Simulation summary

V_O + 2 F near the a-Al2O3/a-In3GaZn2O8 interface, a-In3GaZn2O8 side of interface 1, d = 0.4 Å by hybrid DFT (HSE06) (remark: one site in one model; a lower structure may be missing; not checked against measurements) => binding energy (positive if bound) relative to 2 separate atoms of interstitial F 5.9 Å into the amorphous In3GaZn2O8 (Fermi level at the VBM of amorphous In3GaZn2O8) 0.93 eV, binding energy (positive if bound) relative to 2 separate atoms of interstitial F 5.9 Å into the amorphous In3GaZn2O8 (Fermi level at mid-gap of amorphous In3GaZn2O8) 0.93 eV, binding energy (positive if bound) relative to 2 separate atoms of interstitial F 5.9 Å into the amorphous In3GaZn2O8 (Fermi level at the CBM of amorphous In3GaZn2O8) 0.93 eV